With r²SCAN, we obtain for wurtzite-type ZnS with magnesium substituted on 16.7% of the cation sites (zero external stress, single Zn40Mg8S48 SQS cell, lowest-lying free (unconstrained) switching path found, 48-f.u. cell) (remark: not checked against measurements) a transition-state energy for polarization switching, relative to the initial polar state of 72.8 meV per formula unit.

Calculations on P21/c Hf0.75Zr0.25O2 with 12.5% of the cations replaced by Ga, charge-balanced by O vacancies at 3.12% site concentration (zero external stress, random alloy modelled by one Hf21Zr7Ga4O62 SQS) with r2SCAN+rVV10 yield an ECN of Ga of 5.2, a mean interatomic distance from Ga to its bonded neighbors of 1.970 Å, an ECN of Hf of 6.4, a mean interatomic distance from Hf to its bonded neighbors of 2.109 Å, an ECN of Zr of 6.5 and a mean interatomic distance from Zr to its bonded neighbors of 2.132 Å.

Calculations on perovskite BaTiO3 with 1 In_Ti and 1 Ta_Ti substitutions in 8 formula units (lowest-energy configuration found, relaxed to zero stress, space group Cm) with HSE06 on r2SCAN+rVV10 geometries (remark: not checked against measurements) yield a calculated band gap Eg of 3.6 eV.

Calculations on the transition state of the gas-phase ligand exchange Cu(dmap)2 + SiH2Cl2 → CuH(dmap) + SiHCl2OCH(CH2N(CH3)2)(CH3) (doublet path, step 1 of 2; dmap: 1-dimethylamino-2-propoxide) with ωB97X-D3(BJ) yield an unsigned imaginary frequency νi of 87 1/cm, a d(Cu–Si) of the additional bond between the reactants of 2.62 Å, a Cu–Si Mayer BO (additional inter-reactant bond) of 0.18, a d(Cu–Cl) of the additional bond between the reactants of 2.34 Å, a Cu–Cl Mayer BO (additional inter-reactant bond) of 0.55 and an overall charge on the first reactant's atoms by Hirshfeld (stockholder) partitioning of 0.51 e.

With ωB97M-V/SMD//B3LYP-D4, we obtain for intermediate IM2 in the attack of HCl on Ga(OH)2(H2O)-AsH2 (a molecular model of GaAs) leading to Ga–As cleavage in water (3 further explicit waters, etchant at 1 mol/L, its parts already together, a path on which the metal first binds the new group; at this point: with the bond whole and a new group other than water on the metal) a Ga-As Wiberg bond order (bond to the leaving group) of 0.43, an IAO atomic charge at the Ga centre of 1.07 e, an intrinsic atomic orbital (IAO) charge of the departing arsenic of 0.29 e and a Ga-Cl Wiberg bond order (new bond) of 0.79.

With HSE06 on r2SCAN geometries, we obtain for an O atom (bonded to 1 In and 2 Ga; 2.43 Å from the defect) at an O vacancy holding two H (charge +2; as one H on metal and a hydroxyl; the missing O was bonded to 1 In, 1 Ga and 1 Zn; nearest metals Zn at 1.9 Å, Ga at 1.9 Å, In at 2.3 Å, Ga at 3.3 Å and In at 3.7 Å) in amorphous In-Ga-Zn oxide (In:Ga:Zn = 3:2:1) (remark: such values missed their lab check; a learned potential made the glass) a ¹⁷O quadrupolar coupling constant C_Q of 6.02 MHz.

With r2SCAN+rVV10, we obtain for the band of the rock of CH3 bonded to N (mixed with the antisymmetric deformation of CH3 bonded to N; the highest in wavenumber of 3 such; 4 modes per cell) at the reacting site after the step Ti(NMe2)4 → Ti(NMe2)3* + NMe2* on adsorbate-free Ru(0001) (1.0 nm² surface cell) (remark: the product may have lower forms) a contribution of the assigned motion to the band of 71 %.

With GGA-PBEsol, we obtain for Cl on an interstitial site at the 1/2⟨111⟩ dislocation of screw character in cubic Nb (Im-3m, cubic) (b = 1/2⟨111⟩, line direction ⟨111⟩, defect spacing of 8.5 Å along the line) a nearest-neighbor distance of Cl in the bulk of 2.24 Å and a Löwdin atomic charge on Cl (bulk) of 0.47 e.

With r²SCAN, we obtain for an O atom (bonded to 2 In and 2 Zn; 2.55 Å from the defect) (the lower in coupling of 2 such) at an O vacancy with one H 3.0 Å away (charge -1; as H on metal; the missing O was bonded to 1 Ga and 2 Zn; the metals nearest to the vacant site are Ga at 1.6 Å, Zn at 1.7 Å, Zn at 2.0 Å, Zn at 3.0 Å and Zn at 3.2 Å) in amorphous In-Ga-Zn oxide (In:Ga:Zn = 5:1:3) (remark: such values missed their lab check; a learned potential made the glass; it may ionize in a larger cell; metals trap two of the electrons, and in HSE06 such forms are almost never as stable as charge +1) a ¹⁷O quadrupolar coupling constant C_Q of 1.33 MHz and a η (EFG) of 0.23.

With r²SCAN, we obtain for C at a vacancy trap on the Si sublattice of cubic Mo3Si (Pm-3n, cubic) (C in 6-fold Mo coordination) (remark: not checked against measurements) an Eb of interstitial C to the vacancy (no ZPE, Eb > 0 for attraction) of 2.62 eV and a binding energy Eb between the vacancy and the C interstitial (zero-point vibrations included, positive if binding is favourable) of 2.68 eV.

Calculations on Ti on Al's site in wurtzite AlN (P63mc) (charge -1, 2 unpaired electrons, no free-carrier scattering, averaged over directions) with PBEsol (partly with r2SCAN force constants) + T-matrix and Boltzmann transport (remark: the same calculation in r2SCAN missed its lab check on dopants that give free carriers; the defect's scattering is probably a little low; leaves out scattering by the defect's spin or reorientation) yield a phononic thermal conductivity at 300 K with 1 × 10¹⁷ defects per cubic centimeter of 312 W/m-K, a phononic thermal conductivity at 300 K with 1 × 10¹⁸ defects per cubic centimeter of 305 W/m-K, a lattice thermal conductivity (LTC) with 1 × 10^19 defects/cm^3 at T = 300 K of 260 W/m-K, a lattice thermal conductivity κL (300 K, 1e20 defects/cm³) of 144 W/m-K and a lattice thermal conductivity at 300 K for a defect concentration of 1 × 10²¹ cm⁻³ of 53.1 W/m-K.

Calculations on a C atom (in C9H17N2Zr; bonded to H, 2 C and Zr; one of 5 alike) of the adsorbed product of the step O-H* + ZrCp(NMe2)3 → O-Zr(C5H5)(NMe2)2* + HNMe2 on amorphous HfO2 with 6.7 OH per nm² (coverage 0.84 per nm²) with r2SCAN ΔSCF on r2SCAN+rVV10 geometries (remark: not checked against measurements; one small patch, and a learned potential made the glass; the product may have lower forms) yield a shift in C 1s binding energy relative to the C with H, 2 C and Zr neighbours in gaseous ZrCp(NMe2)3 of -0.92 eV, an initial-state part of the C 1s shift (relative to C bonded to H, 2 C and Zr in gaseous ZrCp(NMe2)3) of -0.09 eV and a final-state (screening) part of the C 1s shift (relative to C bonded to H, 2 C and Zr in gaseous ZrCp(NMe2)3) of -0.83 eV.

With r²SCAN, we obtain for Ru(i) in cubic ordered Mg0.25Zn0.75Se (P-43m, cubic) (atomically ordered alloy) (remark: the spin is unsure; a lower state may be missing) a no. of unpaired electrons for defect charge +2 of 0.0, a no. of unpaired electrons for defect charge +1 of 1, a no. of unpaired electrons for defect charge 0 of 2, a Ru site-projected magnetic moment inside the PAW augmentation sphere, defect charge +1 of 0.87 μB and a Ru site-projected magnetic moment inside the PAW augmentation sphere, defect charge 0 of 1.71 μB.

With HSE06 ΔSCF on r2SCAN+rVV10 geometries, we obtain for an O atom (in OH; bonded to H, and to C of the surface; donating an H bond to O) of reacted atomic O (turned into OH (with H from the slab, on C)) on α-cristobalite-type SiO2(101) with a surface OCH3 concentration of 4.9 × 10¹⁸ m⁻² (θ = 0.61 nm⁻²) (remark: its lab check passed, but had no case like this; other products may be lower) an O 1s core ionization energy (relative to the vacuum level of the surface with no adsorbate, calibrated using one experimental peak) of 537.23 eV and a binding energy offset of the oxygen 1s photoemission peak from the substrate's own peak of 0.43 eV.

Calculations on an ordered alloy with Sb on 1 of 8 As sites in GaAs (F-43m) (neutral Ga8As7Sb cell of symmetry F-43m, in tension along [111], other stresses relaxed) with r²SCAN yield a separation of the gallium–arsenic neighbours most extended by the load at 12.5% applied tensile strain of 2.799 Å, a separation of the gallium–arsenic neighbours most extended by the load at 15% applied tensile strain of 2.917 Å, a separation of the gallium–arsenic neighbours most extended by the load at 16.2% applied tensile strain of 2.981 Å and a separation of the gallium–arsenic neighbours most extended by the load at 17.5% applied tensile strain of 3.065 Å.

With LAK on r2SCAN geometries, we obtain for an In atom (bonded to 6 O at 2.10 to 2.43 Å) in amorphous In-Ga oxide (In:Ga = 2:1) (defect-free, quenched sample 8) (remark: such values missed their lab check, which had only other elements; a learned potential made the glass) a ¹¹⁵In quadrupolar coupling constant C_Q of -197 MHz.